DFT results

At the scalar-relativistic r²SCAN level, an isolated pair of neutral H and S atoms (lowest electronic state found, relative to the separate atoms) (remark: not checked against measurements) shows an interatomic potential at 0.25 Å of 269.4 eV, an interatomic potential at 0.3 Å of 191.3 eV, an interatomic potential at 0.35 Å of 141.2 eV, an interatomic potential at 0.4 Å of 106.1 eV, an interatomic potential at 0.45 Å of 80.19 eV and an interatomic potential at 0.5 Å of 60.43 eV. At the DFT (LDA) level, SnS-type monolayer SnS (in a form with no polar shift, on the polar form's lattice) (remark: not checked against measurements) shows a ΔE vs. the polar structure of 0.85 meV per 4-atom cell. According to r²SCAN+rVV10, the reaction SiCl4(g) → SiCl3* + Cl* (dissociative adsorption) at the two atoms of one dimer (bare Si and bare Si) on otherwise Cl-covered Si(001)-2×1 (2.36 nm² cell) (remark: its k-points omit Γ, so the gap may be too wide) has an E_HOMO − E_vac of the slab before the reaction step of -6.06 eV and an energy of the slab's lowest unoccupied state relative to the vacuum level before reaction of -4.90 eV. According to LC-ωPBE-D3(BJ)/SMD//B3LYP-D4, the aqueous etch step in which HF cleaves the Si-O bond of SiF2-O in the ring cluster SiF2O(SiH2O) used to model strained SiO2 (plus 3 explicit H2O, etchant conc. 1 M, proceeding associatively) (remark: this method missed its lab check; the change with temperature is unreliable; rough, as its top isn't a saddle) has a log10 of the per-bond transition state theory rate in s⁻¹ at 80 °C in 1 M etchant of 6.5. According to PBEsol on HSE06 geometries, Mg on Al's site in wurtzite AlN [P63mc] (charge 0, spin 1/2, about C3v symmetry, nucleus: Al with 4 N at 1.89 to 1.90 Å, 2.87 Å from the atom with the most spin) (remark: rough, as it's sensitive to the k-mesh; the isotropic part lacks core polarization) has an a_iso(²⁷Al) of 3.39 MHz and a b(²⁷Al) = (A_∥ − A_iso)/2 of 0.34 MHz. At the DFT (r2SCAN) level, the jump of one host Pt atom into a neighboring Pt vacancy in trigonal Pt2Al3 [P-3m1] (jump vector (0.33, 0.67, 0.67) in fractional coordinates, jump length 4.23 Å) (remark: not checked against measurements; the jump passes through an intermediate minimum) shows an activation barrier for the jump of 2.65 eV. According to r²SCAN+rVV10 with HSE06 band edges, interstitial P in γ-InSe [R3m] (remark: a lower state may be missing) has a ZPL energy for hole capture by the -1 charge state of 0.68 eV. According to hybrid DFT (HSE06), Li at the Zn position in monoclinic IGZO [P2/m] (Ga and Zn ordered in rows, charge 0, spin 1/2, about C1 symmetry, nucleus: Zn with 4 O at 1.97 to 2.03 Å, 2.03 Å from the atom with the most spin) (remark: the isotropic part lacks core polarization) has an a_iso(⁶⁷Zn) of -13.9 MHz and a ⁶⁷Zn anisotropic hyperfine constant b (A∥ = a + 2b) of -0.76 MHz. According to rev-vdW-DF2//r²SCAN+rVV10, the reaction La(py)2* + 3 Cl* → La vacancy + LaCl3(py)2(g) (py = pyridine) at a top La atom (originally bonded to 8 Cl) on LaCl3(10-10) (1.96 nm² cell) (remark: not checked against measurements; a state may be metastable) has an etch product desorption energy of 3.78 eV. At the rev-vdW-DF2 level, substitutional Ti at the Al site 5.5 Å below the Al-terminated γ-TiAl(110) surface (hkl relative to the axes of the 4-atom unit cell) shows a h_Ti above the clean-surface top atomic plane of -5.52 Å, an off-site displacement of Ti of 0.02 Å, a nearest Ti–Ti distance for the Ti atom of 2.79 Å, a Ti–Al nearest-neighbour distance of 2.82 Å, a QTAIM charge of Ti of 0.43 e and a largest atomic displacement in the host lattice of 0.06 Å. According to r²SCAN with spin–orbit coupling, tetragonal Ta2Be [I4/mcm] (r2SCAN-relaxed structure) has a ρ₀λ product along a (constant mean free path approximation) of 14.2 ×10⁻¹⁶ Ω m², a ρ₀λ product along c (constant mean free path approximation) of 9.56 ×10⁻¹⁶ Ω m² and a ρ×λ figure of merit (constant mean free path, from the isotropic average of the conductivity tensor) of 12.2 ×10⁻¹⁶ Ω m². According to r²SCAN-D4//PBE0-D3(BJ), the gas-phase reaction InEtCl2 → InCl2 + Et (remark: not checked against measurements) has a bond dissociation enthalpy (BDE) at 298 K of 216.1 kJ/mol. At the r²SCAN molecular dynamics level, one impact of a neutral 6.8 eV Xe atom on clean Pt(111) (projectile launched 45° from the normal, aimed to miss one top-layer platinum atom by 1.84 Å and another by 1.91 Å, 0 K substrate, depths taken from the highest host atom, negative above it) (remark: one trajectory, not a mean) shows a rise in potential energy 1.3 fs into the simulation of -0.06 eV, a rise in potential energy 24 fs into the simulation of -0.10 eV, a rise in potential energy 44.4 fs into the simulation of -0.11 eV, a rise in potential energy 64.9 fs into the simulation of 0.02 eV, a rise in potential energy 85.7 fs into the simulation of 0.50 eV and a rise in potential energy 108.1 fs into the simulation of 1.89 eV. At the rev-vdW-DF2 level, the reaction Mo(N(CH3)2)4* → Mo(CH3NCH2)(N(CH3)2)3* + H* on Mo/N-terminated β-Mo2N(001) (remark: this method missed its lab check) shows an activation energy from the adsorbed reactant of 0.60 eV and an apparent activation energy relative to the gas-phase reactant of -3.42 eV. At the B2GP-PLYP-D3(BJ)//ωB97X-D3(BJ) level, gaseous WF(OH) (name: fluoro(hydroxo)tungsten) (remark: the singlet is spin-contaminated, so the true gap is probably about twice this; a ground state's spin is unsure) shows an E_el(S = 0) − E_el(S = 1) of 0.28 eV. At the r²SCAN+rVV10 level, the reaction RuCp2 → C10H9Ru* + H* (by C-H scission, and then H2O leaves to the gas, taking the surface's OH with it; RuCp2 = bis(cyclopentadienyl)ruthenium) on Cu native-oxide surrogate, Cu2O(100) with 5.6 bridging OH per square nanometer (in-plane cell area 1.43 nm²) (remark: not checked against measurements) shows an overall reaction energy, separated reactants to separated products of -0.43 eV. At the r²SCAN on r²SCAN+rVV10 geometries level, the reaction Si-O + NH3 → Si-NH2 + H-O of one molecule with one Si-O bond in a-SiO2 (mean from a sample of 3 typical bonds) (remark: barely checked against measurements; a learned potential made the glass; probably about 0.2 eV too low, to judge by coupled cluster on molecules) shows an energy of the transition state with respect to the separated reactants (free molecule and glass) of 1.97 eV. At the harmonic transition-state theory on rev-vdW-DF2 level, decomposition of adsorbed Ru(PF2)(PF3) to adsorbed Ru(PF3) and adsorbed PF2 on the Ru(0001) surface (remark: this method missed its lab check on barriers; a bond is so stretched that an adsorbate may be little more than its pieces; a ligand is bound by another atom than usual) shows a lg(k_rev/s⁻¹) at 300 °C, site-normalised, unit coverages of 5.4. According to r²SCAN+rVV10, the reaction Si-CH3 + H2 → Si-H + CH4 of one molecule with one Si-CH3 bond in non-crystalline SiCN hydrogenated to 39 at.% H (cell formula Si36N22C28H54) (minimum over the sampled bonds of this type) (remark: this method missed its lab check on reaction energies; the glass is a bond-switching model) has a net reaction energy (zero at infinitely separated molecule and glass, byproduct evolved as free gas, exothermic negative) of -0.62 eV. According to PBE0-D3(BJ), the gas-phase reaction GaMe(OH)2 → Ga(OH)2 + Me has a Ga-C bond length to the leaving ligand in the reactant of 1.934 Å, a total bond order to the leaving ligand (Wiberg-Mayer analysis) of 0.88, a relaxed bond force constant k_relaxed for the bond that dissociates of 252 N/m, a total Bader charge of the departing ligand in the reactant complex of -0.35 e and a bond snapping energy (electronic, unrelaxed fragments) of 361 kJ/mol. At the ωB97M-V//ωB97X-D3(BJ) level, the gas-phase dissociative electron attachment e⁻ + SiCpH → SiH + Cp⁻ (remark: not checked against measurements) shows a thermochemical threshold at 0 K of 1.35 eV. At the DFT (r2SCAN) level, Cl at the asymmetric 35.4° grain boundary (1 -4 1)/(-11 -4 5) (Σ27) in L12 Al3Sc (lowest-energy configuration from the search, coverage 1.88 nm⁻²) (remark: not checked against measurements; the solute changed the boundary's structure; a lower structure may exist) shows a mean E_seg per solute atom (vs. most stable site in bulk Al3Sc, negative = bound) of -4.73 eV. According to DFT (r2SCAN), a Zn atom (bonded to 4 O; 4.00 Å from the defect) at an O vacancy (charge 0; the missing O was bonded to 1 Ga and 3 Zn; nearest metals Zn at 1.3 Å, Zn at 1.6 Å, Zn at 1.8 Å, Ga at 2.3 Å and Zn at 3.3 Å) in amorphous Ga-Zn-O with Ga:Zn = 1:5 (remark: not checked against measurements; a learned potential made the glass; with the core hole its sign may differ) has a Zn 1s binding energy shift in the initial-state approximation, relative to the Zn mean in the pristine film of -0.11 eV and a ΔE_B(Zn 1s, initial state) with respect to the same site in the defect-free cell of 0.14 eV. At the RPBE//r²SCAN+rVV10 level, the reaction Zr* + 4 F* + CO(g) → Zr vacancy + ZrF4(CO)(g) at a top Zr atom (originally bonded to 6 F) on β-phase ZrF4(100) (1.54 nm² slab cell) (remark: not checked against measurements) shows an overall ΔE per removed atom of 0.55 eV. According to LAK on r²SCAN geometries, an O atom (bonded to 2 In and 2 Zn; 2.54 Å from the defect) at an O vacancy (charge 0; the missing O was bonded to 2 In and 1 Zn; nearest metals In at 1.3 Å, In at 2.2 Å, Zn at 2.8 Å, Ga at 3.2 Å and In at 3.5 Å) in a-In–Ga–Zn–O with cation ratio In:Ga:Zn = 3:1:1 (remark: such values missed their lab check; a learned potential made the glass; includes a lasting rearrangement of the glass; the sign means little, as η is near 1) has a nuclear quadrupole coupling constant C_Q of ¹⁷O of -3.37 MHz. According to PBEsol + defect scattering theory, Cl at the Al position in orthorhombic Ni5Al3 [Cmmm] (the 4j Al site, with the a axis shorter than b) (remark: not checked against measurements) has a Tr(Δρ_0)/(3c) (c → 0) of 34.9 μΩ cm per at.%. According to hybrid DFT (HSE06), a vacancy of O in ZrSiO4 [I41/amd] (charge -1, spin 1/2, about Cs symmetry, nucleus: Zr with 7 O at 2.21 to 2.37 Å, with the most spin) (remark: hardly checked against measurements for such a metal; the orbital term is left out, and may be large; the isotropic part lacks core polarization) has a ⁹¹Zr dipolar hyperfine term T (A∥ = a_iso + 2T) of 23.6 MHz. At the PBE0-D3(BJ)//ωB97X-D3(BJ) level, the gas-phase dissociative electron attachment e⁻ + IrCp(C2Me2) → Ir(C2Me2)⁻ + Cp (C2Me2: 2-butyne) (remark: not checked against measurements; a ground state's spin is unsure) shows a thermochemical threshold at 0 K of 4.21 eV. At the RPBE level, Ti-doped Ta(110) with 0.25 ML Ti substituted in the surface layer (remark: the added element's arrangement is assumed) shows an electron work function of 4.51 eV. At the rev-vdW-DF2 on r²SCAN+rVV10 geometries level, the reaction Zn-O + H2O → Zn-OH + H-O of one molecule with one Zn-O bond in amorphous Zn2SiO4 (at one 1.9 Å bond picked as typical, with the attacked Zn bonded to 4 O, and the leaving O to 1 Si and 2 Zn at angles of 113° and 119° to the bond) (remark: the same calculation in r2SCAN+rVV10 missed its lab check on reaction energies; a learned potential made the glass; other bonds change too; the search is unsure in glasses with a metal; the attacked bond doesn't fully break; includes a lasting rearrangement of the glass) shows an energy of the product minus that of the free molecule plus the empty glass of 0.62 eV. At the harmonic transition-state theory on optB88-vdW//rev-vdW-DF2 level, the reaction Mo(PhEt)2* + O* → Mo(cyclo[C(CHCH3)CHCHCHCHCH])(PhEt)* + OH* on Mo(111) (PhEt: ethylbenzene) (remark: the same calculation in rev-vdW-DF2 missed its lab check on barriers) shows a lg(k_rev/s⁻¹) at 300 °C, site-normalised, unit coverages of -15.7. At the scalar-relativistic r²SCAN level, a free pair of neutral bromine and ruthenium atoms (lowest-energy state found, with respect to the isolated atoms) (remark: not checked against measurements) shows an interatomic potential at 1.3 Å of 43.78 eV, an interatomic potential at 1.4 Å of 27.03 eV, an interatomic potential at 1.5 Å of 16.12 eV, an interatomic potential at 1.6 Å of 8.793 eV, an interatomic potential at 1.8 Å of 0.963 eV and an interatomic potential at 2 Å of -2.149 eV.